Computed values

amorphous In-Ga oxide (In:Ga = 1:2), O atom (neighbours Ga at 1.82 Å (which has 4 O), In at 2.21 Å (7 O), In at 2.22 Å (5 O); 2.97 Å from the defect) at an O vacancy (charge 0; the missing O was bonded to 1 In and 2 Ga; nearest metals In at 1.7 Å, Ga at 1.8 Å, Ga at 2.8 Å, Ga at 3.1 Å and In at 3.3 Å); HSE06 ΔSCF on r2SCAN geometries (remark: not checked against measurements; a learned potential made the glass; includes a lasting rearrangement of the glass); O 1s core-level binding energy shift relative to the O average in the defect-free film: -0.85 eV